When LiICl2 [P63/mmc] is calculated with HSE06 hybrid DFT, the computed lowest direct band-gap energy E_dir is 2.102 eV, the orientationally averaged effective hole mass (harmonic average) is 0.957 m0 and the median of the energy distribution of optical transitions is 9.035 eV.
We ran DD-PBE0 on CaTiSeO6 [P312] (on the lattice of CaGeSeO6) and found that its computed lowest direct band-gap energy E_dir is 4.681 eV.
We ran evGW0@r2SCAN on ZrSeTe [I212121] (+0.5% uniaxial strain along [010]) and found that its computed lowest direct band-gap energy E_dir is 2.725 eV and its median of the energy distribution of optical transitions is 5.138 eV.
We ran GW (G0W0@PBE) on chalcopyrite CuGaTe2 [I-42d] (+0.5% uniaxial strain along [110]) and found that its computed lowest direct band-gap energy E_dir is 0.948 eV. When unstrained CuGaTe2 (chalcopyrite, I-42d) is measured, the band gap is 1.23 eV.
We ran r2SCAN meta-GGA on K2Zn2STeSe [Cm] and found that its computed lowest direct band-gap energy E_dir is 2.200 eV.
We ran DFT-LDA on K4CdAsP [R3m] and found that its computed lowest direct band-gap energy E_dir is 0.692 eV.
We ran HSE06 hybrid DFT on 2H delafossite CuAlO2 and found that its computed lowest direct band-gap energy E_dir is 3.980 eV.
When NaCl-type ZnS is calculated with HSE06 hybrid DFT, the computed lowest direct band-gap energy E_dir is 3.455 eV. Experiment gives ZnS (sphalerite, F-43m) a band gap of 3.8 eV (p-type).